Calculated properties

ordered GeTe0.2Se0.8 [#12] | GW (G0W0 from HSE06) | computed smallest valence-to-conduction band separation at the same k-point 0.45 eV | Z_VBM 0.77 | CBM quasiparticle weight Z 0.78 | computed electronic band gap E_g with SOC included 0.37 eV | computed lowest direct bandgap including spin-orbit interaction 0.40 eV
Ba2PdCmO6 [#225] | DFT (r2SCAN) | reflectance at 450 nm 19 % | reflectance at 550 nm 11 % | reflectance at 633 nm 11 % | reflectance at 650 nm 12 %
K3Mg2PaSe6 [C2/m] | r2SCAN+rVV10 | distance to the convex hull 0.0 meV/atom | E_coh 4.02 eV per atom | theoretical density 4.49 g/cm3 | SOC-corrected formation energy -1.575 eV per atom
ordered YGe0.5Si0.5 [#38] | DFT (r2SCAN) | imaginary part of the interband dielectric function at 0.5 eV 9.1 | imaginary part of the interband dielectric function at 0.75 eV 21 | imaginary part of the interband dielectric function at 1 eV 20 | imaginary part of the interband dielectric function at 1.25 eV 15 | imaginary part of the interband dielectric function at 1.5 eV 13 | imaginary part of the interband dielectric function at 2 eV 12
Rb2UO2Cl4 [#12] | r2SCAN+rVV10 | energy separation ΔE to the next valence band 0.16 eV
MnCoP [#62] | DFT (r2SCAN) | modulus of rigidity 114 GPa | Young's modulus of elasticity 280 GPa | Poisson ratio 0.23 | theoretical density 7.10 g/cm3 | bulk modulus B 171 GPa | universal anisotropy 0.10
PbYGaCl6 [#102] | r2SCAN+rVV10 | average Bader volume of Pb 24.5 Å³ | average Bader volume of Y 14.1 Å³ | average Bader volume of Ga 23.2 Å³ | average Bader volume of Cl 34.9 Å³
YMgIr2Ga2 [#164] | DFT (r2SCAN) | spectral width of the indefinite-permittivity range 0.00 eV | average interband dielectric loss factor ε″ over the 800–2500 nm band 32